| Compound | Space group | Theory | Remark | Excess enthalpy over a mechanical mixture of Pmm2 In$_5$As$_3$SO$_2$ and Pmm2 In$_5$P$_3$SO$_2$ [meV/atom] |
|---|---|---|---|---|
| In$_5$As$_2$PSO$_2$ | Pmm2, no. 25 | r2SCAN | doubtful: the cell and its end members may not have kept one structure | 2.229 |